Computed values

Calculations on InGa2Sb3 (P3m1) with PBEsol (remark: doubtful) yield a G_VRH of 22.98 GPa, an E_Hill of 59.39 GPa, an elastic constant C11 of 78.06 GPa, an elastic constant C12 of 36.12 GPa, an elastic constant C13 of 26.62 GPa and an elastic constant C33 of 94.19 GPa.
Calculations on cadmium sulfide (CdS) (F-43m) (same cell size and shape as CdSe) with r2SCAN yield a G_VRH of 18.93 GPa, an E_Hill of 47.49 GPa, an elastic constant C11 of 48.24 GPa, an elastic constant C12 of 24.22 GPa and an elastic constant C44 of 25.68 GPa. In the lab, unstrained CdS (hexagonal, P63mc) shows a shear modulus of 15 GPa (polycrystal, 293 K) and a Young's modulus of 42 GPa (293 K, polycrystal average from single-crystal data).
Calculations on Au7Cu (C2/m) with MACE-MPA-0 (machine-learned potential) yield a G_VRH of 21.66 GPa and an E_Hill of 61.66 GPa.
Calculations on Ti2Fe4InAs (R-3m) with MACE-MPA-0 (machine-learned potential) yield a G_VRH of 72.25 GPa, an E_Hill of 187.6 GPa, an elastic constant C11 of 259.7 GPa, an elastic constant C12 of 116.0 GPa, an elastic constant C13 of 93.27 GPa and an elastic constant C33 of 268.5 GPa.